Computed values

r2SCAN+rVV10 predicts that CaMgS2 in Fd-3m has a density of 2.66 g/cc, a formation energy ΔEcp relative to the most competing phases of 27 meV/atom and a cohesive energy of 4.61 eV atom⁻¹. DFT-r2SCAN gives trigonal LaGaSn in P3m1, trigonal a ΔHf of -0.81 eV atom⁻¹. Experiment gives AlSb (F-43m) a bulk modulus of 58 GPa (zincblende). r2SCAN+rVV10 predicts that cubic AlSb has a compression modulus of 57 GPa. r2SCAN+rVV10 gives tetragonal CaSnSe₂ in P4/mmm, tetragonal a density of 4.98 g/cc, a formation energy ΔEcp relative to the most competing phases of 24 meV/atom, a cohesive energy of 4.15 eV atom⁻¹ and an electronic density of states at the Fermi level N(EF) of 0.00 per eV per atom.